Ge(OMe)4 adsorbed on α-cristobalite SiO2(101) with 4.9 single silanols per nm², adsorbed without dissociation, 0.61/nm²
functional: r2SCAN+rVV10
deformation energy of the surface: 0.35 eV
deformation energy of the adsorbate: 0.08 eV
interaction energy of the deformed adsorbate and surface: -1.56 eV
nonlocal dispersion term of the adsorption energy: -0.41 eV

rutile TiO2 with 2 Y_Ti and 1 V_O per 8-f.u. cell, film orientation: (001), biaxial strain: 0%, configuration: lowest-energy found, space group: Imm2
functional: LDA
remark: not checked against measurements
strain energy relative to the stress-free cell: 0.0 meV per formula unit
mean in-plane stress (positive if tensile): 0.0 GPa